Calculated properties

cubic Pd2AuBi(110) (Fm-3m), 4.6 Å thick film | r2SCAN | average nearest-neighbour interatomic distance 2.745 Å | film thickness (nucleus to nucleus) 2.628 Å | minimum interatomic distance 2.732 Å